Calculated properties

| compound | space group | system | theory | remark | result |
|---|---|---|---|---|---|
| α-SrSiO3 | C2/c | Sr migration by the vacancy mechanism, charge: 2, path: the easiest | r²SCAN on a learned potential's paths | - | Em 1.58 eV |
| ordered zinc-blende SiGe | - | diffusion of interstitial iron, charge state +1, unpaired electrons: 3 | HSE06 | The search reached its limit of time before it had tried every likely hop, so a lower path is likelier than usual | E_mig for diffusion in three dimensions 0.64 eV |
| AlN | - | Mg migration by the interstitial mechanism, wurtzite, charge +2 | HSE06 | this method missed its lab check | migration barrier in the (0 0 1) plane 1.84 eV |
| YOF | - | Si migration by the vacancy mechanism, rhombohedral, on Y's site, paired with a vacancy of Y, charge -2 | RPA+ on r²SCAN's orbitals | this method missed its lab check | migration barrier in the (0 0 1) plane 3.13 eV |
| monoclinic HfO2 | P21/c, no. 14 | diffusion of interstitial calcium, charge state +2 | HSE06 | - | migration barrier in the (-1 0 2) plane 2.31 eV |
| MgSb2F12 | P-1, no. 2 | diffusion of interstitial magnesium, ion charge: 2, path: the easiest | HSE06 on a learned potential's paths | - | Em 1.94 eV |
| rock-salt MgO | - | diffusion of interstitial fluorine, charge state -1 | RPA+ on r²SCAN's orbitals | this method missed its lab check | E_mig for diffusion in three dimensions 0.84 eV |
| CaF2 | Fm-3m | Ge migration by the interstitial mechanism, fluorite-type, charge 0 | r²SCAN | - | barrier to long-range migration in three dimensions 0.84 eV |
| orthorhombic Si2N2O | - | diffusion of interstitial carbon, charge state -2 | HSE06 | this method missed its lab check | activation energy for migration along [0 0 1] 2.35 eV |
| 3C-SiC | - | diffusion of interstitial aluminum, charge state +3 | RPA+ on r²SCAN's orbitals | this method missed its lab check | E_mig for diffusion in three dimensions 3.09 eV |
| zircon-type ZrSiO4 | I41/amd, no. 141 | diffusion of interstitial germanium, charge state 0 | HSE06 | - | migration barrier Em in the [0 0 1] direction 0.29 eV |
| zinc-blende AlAs | - | diffusion of interstitial manganese, charge state +2, unpaired electrons: 5 | RPA+ on r²SCAN's orbitals | - | E_mig for diffusion in three dimensions 0.94 eV |